Calculated properties

r²SCAN molecular dynamics gives one impact of a neutral 75 eV Ar atom on Si(100)-(2×1) surface with all dimers doubly occupied by Cl (one per dimer atom) (vertical incidence, aimed 0.1 Å from the highest Si, line passing 0.75 Å from an Cl at z = +1.9 Å and 0.10 Å from an Si at z = 0 (z up from the top), slab 0 K, depth below the host's top atom, negative above) (remark: one trajectory, not a mean) a kinetic energy of the target slab 434 fs into the simulation of 15.17 eV and a kinetic energy of the target slab 518 fs into the simulation of 13.18 eV. ωB97M-V//ωB97X-D3(BJ) gives the gas-phase dissociative ionization e⁻ + V(NtBu)I3 → V(NtBu)I2 + I⁺ + 2 e⁻ (remark: not checked against measurements; far from the other functionals; the double hybrid and the other functionals disagree; includes a large, rough spin-orbit shift) a thermochemical threshold at 0 K of 12.14 eV. harmonic transition-state theory on r²SCAN+rVV10//rev-vdW-DF2 predicts that the elementary step H₂O(ad) → OH(ad) + H(ad) on acac-modified Ir(111) (ligand density 3.1 nm⁻²) (1.61 nm² cell, acac: acetylacetonate) (remark: the same calculation in rev-vdW-DF2 missed its lab check on clean surfaces' barriers; the layer rearranges into a lower form than its reference; the layer has a lower arrangement that the search missed; the barrier may be too high, as the path starts above the reactants' lowest state; counts from the reactant's rearranged layer; the top may be too high, as its layer is in a higher form than the reactant's; the search may have missed a lower arrangement of the layer) has a log₁₀ of the forward rate constant kf (s⁻¹) at 200 °C of 3.6, a log₁₀ of the forward rate constant kf (s⁻¹) at 300 °C of 5.3 and a log₁₀ of the forward rate constant kf (s⁻¹) at 400 °C of 6.5. r²SCAN on PBEsol geometries gives randomly placed Mg atoms on Cu sites in Cu in Fm-3m (12.0 per 100 lattice sites) a rough proportion of the projected density of states (PDOS) at the Fermi energy due to copper of 97 % and a rough proportion of the projected density of states (PDOS) at the Fermi energy due to magnesium of 3 %. DD-PBE0 on HSE06 geometries predicts that the Ga–W complex (Ga_Hf–W_Hf) in HfZrO₄ in Pc (polar orthorhombic phase, Hf and Zr in alternate (001) planes, charge -2, spin 3/2, about C1 symmetry, nucleus: Ga with 6 O at 1.93 to 2.19 Å, part of the defect, 3.52 Å from the atom with the most spin) has a Voronoi spin population of the atom of 0.006 electrons. PBEsol predicts that atomic silicon adsorbed on the (110) surface of cubic Mo in Im-3m (bulk-terminated stepped (5 4 -1) surface, step edge along [1-11], terrace width 11.5 Å, one Si per 8.1 Å of step length, step site coordinated to 2 Mo at the foot of the step, 1 Mo on the terrace and 1 Mo at the step edge) (remark: converged only to about 0.04 eV) has a work function minus that of the bare surface of 0.09 eV. PBE0-D3(BJ)/SMD//B3LYP-D4 gives the Si–N bond-breaking reaction between HF and Si(OH)₃-NH₂ (silicon nitride in the cluster approximation) under aqueous conditions (with 4 extra explicit water molecules and 1 M etchant, via an associative route) (remark: this method missed its lab check) a reactant-complex free energy at 25 °C, referenced to the free reactants of -5.8 kJ/mol, a free energy of the Si–F bond-forming transition state TS1 relative to the isolated reactants at 25 °C of 13.1 kJ/mol, a G_rel of the intermediate (adduct, 25 °C, separated reactants as reference) of -38.5 kJ/mol, a free energy of the second transition state (Si–N bond breaking) relative to the isolated reactants at 25 °C of -18.9 kJ/mol and a ΔG(separated reactants → product complex) at 25 °C of -46.9 kJ/mol. ωB97M-V//r²SCAN+rVV10 gives GeH₄ adsorbed on the clean β-Si₃N₄(0001) surface (coverage 0.67 per nm², reacted: split into GeH3 (on N and Si) and H (on Si), 1 Ge-H bond opened) (remark: not checked against measurements; the surface is metastable, as it has a lower form; other products may be lower) a ΔE_ads, reactive, from the gas phase (exothermic < 0) of -3.44 eV. rev-vdW-DF2 predicts that the band of the O-H stretch of hydrogen-bonded OH bonded to two Zr (3 modes per cell) at the reacting site before the step O-H* + MoO2Cl2 → O-MoO2Cl* + HCl on hydroxylated m-ZrO₂(001) with 7.5 bridging OH/nm² (computational cell 1.1 nm² in area) has an avg. bond length (stretching bonds) of 0.988 Å. r²SCAN on HSE06 geometries predicts that Ga on Al's site next to a vacancy of N in wurtzite AlN in P63mc (charge 0, spin 1/2, about C1 symmetry, nucleus: Ga with 3 N at 1.97 to 2.00 Å, part of the defect and with the most spin) (remark: the sign means little, as η is near 1) has a nuclear quadrupole coupling constant (NQCC) of gallium-69 of 9.66 MHz. r2SCAN gives an O atom (bonded to 4 In; 2.52 Å from the defect) at an O vacancy holding one H (charge -1; as H on metal; the missing O was bonded to 4 In; nearest metals In at 1.9 Å, In at 2.2 Å, In at 2.4 Å, In at 2.4 Å and In at 3.4 Å) in In₂O₃ (amorphous) (remark: not checked against measurements; a learned potential made the glass; it may ionize in a larger cell; metals trap two of the electrons, and in HSE06 such forms are almost never as stable as charge +1; includes a lasting rearrangement of the glass; without the cell's charged background, about 0.2 eV higher per unit of positive charge; with the core hole its sign may differ) an initial-state O 1s binding energy relative to the average for oxygen in the defect-free film of -0.32 eV and an initial-state O 1s core-level binding energy shift relative to the same atom in the defect-free structure of 0.19 eV. HSE06 predicts that Sr at the Pb position in clausthalite (PbSe) (remark: this method missed its lab check) has a single stable charge state of the dopant of 0.00 e.